First-principles data

DFT (PBEsol) predicts that the Al2CTe (11-20) surface in R3m (7.2 Å film) has an electron affinity (EA) of 3.93 eV.
DFT (PBEsol) predicts that the SnGe (110) surface in F-43m (4.3 Å film, hydrogen-capped) has an electron affinity (EA) of 3.38 eV.
rVV10 predicts that a 2D form of Ge2SbInS5 in P3m1 (1 layer) (remark: doubtful) has an electron affinity (EA) of 4.83 eV.
WC predicts that the (010) surface of Ga2Al2P3As in Cm (7.8 Å film) has an electron affinity (EA) of 3.80 eV.
PBE+D3 predicts that a sheet of BiSb3Te6 in Cm (2 layers) has an electron affinity (EA) of 4.31 eV.
revPBE+D3(BJ) gives the chalcopyrite zinc tin antimonide (110) surface (8.9 Å film) an electron affinity (EA) of 4.28 eV.
DFT (PBE) predicts that the (010) surface of In4P2AsSb in Cm (10.9 Å film) has an electron affinity (EA) of 4.18 eV.
HSE06@PBE gives a sheet of rhombohedral Bi2Se3 in R-3m (2 layers) an electron affinity (EA) of 4.91 eV.
DFT-LDA predicts that the (010) face of brookite (titanium(IV) oxide) (4.6 Å film) has an electron affinity (EA) of 5.04 eV. When TiO2 (rutile, P42/mnm) is measured, the electron affinity is 4 eV.
HSE06@PBE predicts that the zinc blende ZnO (110) surface (6.5 Å film) has an electron affinity (EA) of 4.58 eV. In the lab, ZnO (phase not stated) shows an electron affinity of 4.1 eV (from conduction band level relative to vacuum).
DFT (PBEsol) predicts that the (100) surface of Li2CaSiO4 in I-42m (12.6 Å film) has an electron affinity (EA) of 2.99 eV.
PBE+D3(BJ) gives the Li2Sr2CTe (100) surface in Pmn2_1 (4.1 Å film) an electron affinity (EA) of 1.91 eV.
DFT (PBEsol) gives the Li2ScInO4 (100) surface in I-4m2 (10.6 Å film) an electron affinity (EA) of 2.71 eV.
DFT-LDA predicts that a sheet of CrBr3 in R-3 (2 layers) has an electron affinity (EA) of 5.02 eV.
HSE06@PBE gives the TlGaSeTe (100) surface in P4/mbm (4.2 Å film) an electron affinity (EA) of 4.31 eV.
DFT (PBEsol) gives the Ga5PAs2Sb2 (11-20) surface in R3m (8.2 Å film) an electron affinity (EA) of 4.07 eV.
DFT (PBE) gives the cristobalite silicon(IV) oxide (100) surface in P4_12_12 (5.0 Å film) an electron affinity (EA) of 3.02 eV. In experiments on SiO2 (phase not stated), the electron affinity is 0.9 eV.
r2SCAN+D3(BJ) predicts that a 2D form of GaTe (gallium monotelluride) has an electron affinity (EA) of 3.40 eV.
DFT-LDA predicts that the (110) surface of Pb2SnSe2Te in I4/mmm (12.2 Å film) has an electron affinity (EA) of 3.96 eV.
DFT-LDA predicts that the GaAlP2 (100) surface in P-4m2 (13.4 Å film) has an electron affinity (EA) of 4.81 eV.
DFT-LDA predicts that the (001) face of ScAlO3 (scandium orthoaluminate) in C2/m (19.2 Å film) has an electron affinity (EA) of 2.79 eV.
DFT (PBE) gives the (100) surface of SnSiO4 in Pmn21 (9.0 Å film) an electron affinity (EA) of 5.99 eV.
DFT (PBEsol) gives the perovskite barium zirconium trisulfide (001) surface in Pnma (13.9 Å film) an electron affinity (EA) of 4.79 eV.
rev-vdW-DF2 predicts that the (10-10) surface of 4H-SiC in P63mc (5.3 Å film, hydrogen-capped) has an electron affinity (EA) of 2.12 eV.